First-principles data

amorphous oxide of In and Ga in the atomic ratio 2:1, In atom (neighbours O at 2.11, 2.15, 2.19, 2.19 and 2.26 Å; H at 1.88 Å; nearest metal Ga at 3.05 Å; 1.88 Å from the defect) at an O vacancy holding one H (charge -1; as H on metal; the missing O was bonded to 4 In; nearest metals In at 2.1 Å, In at 2.2 Å, In at 2.3 Å, In at 2.4 Å and Ga at 2.7 Å)
functional: r2SCAN ΔSCF
remark: not checked against measurements; a learned potential made the glass; it may ionize in a larger cell; metals trap two of the electrons, and in HSE06 such forms are almost never as stable as charge +1; without the cell's charged background, about 0.2 eV higher per unit of positive charge
In 3d core-level shift (CLS) from the mean In binding energy in the pristine film: -0.31 eV

bcc tantalum metal, zinc–vacancy pair, most stable configuration on the diffusion path
functional: DFT (PBEsol)
remark: a rival form or path lies close; this method missed its lab check
algebraically smallest eigenvalue of Pij, the elastic dipole tensor (positive if the crystal expands): -15.5 eV
middle principal value of the elastic dipole tensor Pij (positive = expands the crystal): -15.5 eV
highest principal component of the elastic dipole tensor, P_max (positive for expansion of the host): -14.1 eV

cyclo[CH2CH2CH2CH2CH2]* → cyclo[CH2CH2CH2CH2CH]* + H* on Al/Ru-terminated RuAl(110)
functional: r2SCAN+rVV10//rev-vdW-DF2
remark: the same calculation in rev-vdW-DF2 missed its lab check; the slab's lower magnetic state isn't used
reaction barrier measured from the adsorbed reactant: 0.68 eV
Ea,app (from the gas-phase reactant): -0.14 eV

the gas-phase abstraction Cu(Me-amd) + O → Cu(CH3NC(CH2)NCH3) + OH, Me-amd: N,N'-dimethylacetamidinate
functional: ωB97X-D3(BJ)
ΔS‡ for the triplet channel referenced to the isolated reactants (T = 298 K, p = 1 bar): -136.7 J/(mol K)
zero-point correction to the triplet barrier height measured from the separated reactants: -12.0 kJ/mol

AlN(10-10) surface with one NH2 on every surface Al atom and one H on every surface N atom, etch step *Al + *NH2 + HF(g) + NH3(g) → *Al-F + NH3(g) + NH3(g) (HF turning NH2 into NH3, with NH3 as the proton's relay), in-plane cell area of 0.93 nm²
functional: RPBE//r2SCAN+rVV10
remark: not checked against measurements; includes a rearrangement after desorption
energy required to desorb both gaseous products: -1.15 eV

OH-terminated α-cristobalite SiO2(101) with 4.9 OH nm⁻² as single silanols, reaction O-Zr(NMe2)3* + H2S → O-Zr(NMe2)2(SH)* + HNMe2 (co-reactant's ligand exchange; following O-H* + Zr(NMe2)4 → O-Zr(NMe2)3* + HNMe2; the grafted Zr is bonded to one O and one OH of the surface), simulation cell of area 1.63 nm²
functional: r2SCAN+rVV10
remark: the starting surface has a lower form
length of the newly formed Zr–S bond in the product: 2.52 Å

amorphous Ga-Zn oxide (Ga:Zn = 1:2), O atom (bonded to 4 Zn at 1.91 to 1.99 Å), defect-free, quenched sample 3
functional: HSE06 on r2SCAN geometries
remark: such values missed their lab check; a learned potential made the glass
oxygen-17 quadrupolar coupling C_Q: 1.56 MHz

low-density amorphous InGaZnO4 (4.75 g/cm³), O atom (neighbours Zn at 1.85 Å (which has 3 O), Zn at 1.93 Å (4 O), In at 2.04 Å (4 O); 2.91 Å from the defect) at an O vacancy (charge 0; the missing O was bonded to 1 In and 1 Ga; nearest metals In at 1.6 Å, Ga at 1.6 Å, In at 3.2 Å, Zn at 3.6 Å and Ga at 3.8 Å), 1 eV line broadening, absolute energy scale set by the measured peak of ZnO
functional: r2SCAN with half a core hole
remark: such values missed their lab check; a learned potential made the glass
oxygen K-edge XAS onset (0.25 Mb cross-section threshold): 531.82 eV
O K-edge XAS centroid (528–548 eV): 538.59 eV
photon energy of the 1st of 3 absorption maxima at the oxygen K edge: 534.4 eV
energy position of oxygen K-edge XANES peak 2 of 3: 537.2 eV
position of the 3rd of 3 oxygen K-edge X-ray absorption peaks: 543.5 eV

wet-etch step in which H3PO4 in water breaks the Ge-O bond of Ge(OH)3-OSiH3 (cluster model of the oxide formed on SiGe), associative pathway, 4 additional explicit waters, etchant concentration 1 mol/L
functional: LC-ωPBE-D3(BJ)/SMD//B3LYP-D4
remark: this method missed its lab check
ΔG(separated reactants → product complex) at 25 °C: 19.4 kJ/mol

O at an interstitial site near the interface between (001)-oriented bixbyite In2O3 and an amorphous Al2O3 overlayer, 0.0 Å into the amorphous Al2O3 from interface 2, bonded to 1 Al + 1 In + 1 O at charge +2, bonded to 4 In at charge -2
functional: HISS
remark: one site in one model; a metastable level in HSE06; not converged with the cell's size; the same calculation in HSE06 missed its lab check
ε(+2/+1) relative to the valence band maximum of bixbyite In2O3: 2.27 eV

amorphous In-Ga oxide (In:Ga = 1:2), O atom (bonded to 3 Ga; 2.69 Å from the defect) at an O vacancy holding two H (charge +2; as one H on metal and a hydroxyl; the missing O was bonded to 2 Ga; nearest metals Ga at 1.8 Å, Ga at 2.0 Å, Ga at 2.7 Å, In at 3.3 Å and In at 3.5 Å)
functional: HSE06 on r2SCAN geometries
remark: such values missed their lab check; a learned potential made the glass
oxygen-17 quadrupolar coupling C_Q: 5.98 MHz

monoclinic hafnia (P2_1/c), pair made of a tungsten-on-hafnium substitution and a carbon-on-oxygen substitution, charge 0, on the O site with 3 Hf at 2.04 to 2.14 Å, atom: Hf with 6 O at 2.04 to 2.24 Å and 1 C at 2.20 Å, 2.2 Å from the defect
functional: r2SCAN ΔSCF
remark: such values missed their lab check, which had only other elements; the frozen core may make Hf's shifts 10 to 20% too large
change in hafnium 4f binding energy from its perfect-crystal value: -0.42 eV
initial-state Hf 4f binding-energy shift with respect to the pristine crystal: -0.24 eV
final-state relaxation contribution to the Hf 4f BE shift from the perfect-lattice value: -0.18 eV

amorphous multicomponent oxide with In, Ga and Zn cations in a mole ratio of 2:1:1, O atom (of a hydroxyl; neighbours Zn at 2.10 Å (which has 4 O), In at 2.21 Å (5 O), In at 2.28 Å (5 O); H at 1.007 Å; 1.01 Å from the defect) at interstitial H (charge +1; as a hydroxyl; nearest metals Ga at 2.5 Å, Zn at 2.6 Å, In at 2.7 Å, Zn at 2.8 Å and In at 3.0 Å), 1 eV line broadening, absolute energy scale set by the measured peak of ZnO
functional: r2SCAN with half a core hole
remark: such values missed their lab check; a learned potential made the glass; includes a lasting rearrangement of the glass
oxygen K-edge XAS onset (0.25 Mb cross-section threshold): 532.68 eV
O K-edge XAS centroid (528–548 eV): 540.10 eV
photon energy of the 1st of 3 absorption maxima at the oxygen K edge: 534.1 eV
energy position of oxygen K-edge XANES peak 2 of 3: 541.3 eV
position of the 3rd of 3 oxygen K-edge X-ray absorption peaks: 545.5 eV

single Co adatom at a close-packed step on vicinal Au(100)
functional: transition-state theory on r2SCAN+rVV10
remark: this method missed its lab check on barriers
hopping rate per path along the step edge, at its foot, at 25 °C: 780 s⁻¹
hopping rate per path along the step edge, at its foot, at 100 °C: 72000 s⁻¹
hopping rate per path along the step edge, at its foot, at 250 °C: 1.2e+07 s⁻¹
hopping rate per path along the step edge, at its foot, at 400 °C: 2.2e+08 s⁻¹

the reaction CH3C(CH3)NCCHN* → CH3C(CH2)NCCHN* + H* on Co/Si-terminated CoSi2(110)
functional: harmonic transition-state theory on r2SCAN+rVV10//rev-vdW-DF2
remark: the same calculation in rev-vdW-DF2 missed its lab check on barriers
log10(kf/s⁻¹) at 200 °C: 2.3
log10(kf/s⁻¹) at 300 °C: 3.9
log10(kf/s⁻¹) at 400 °C: 5.1
base-10 logarithm of the per-site reverse rate constant in s⁻¹ at 300 °C and unit coverages: 5.3

Si(100)-(2×1), with one OH and one H on each dimer, and every OH on the same side of the row, Cl atom (bonded to Sn; Cl-Sn 2.33 Å; one of 3 alike) of intact adsorbed SnCl4, coverage 0.85 per nm²
functional: r2SCAN+rVV10
remark: the surface is metastable, as it has a lower form; at best metastable, as a reacted form is lower
height relative to the topmost heavy atom of the surface before adsorption: 2.7 Å